1. orthorhombic Al6 Er1 Fe6 (Immm, #71): DFT-PBE volume 14.0 Å³/atom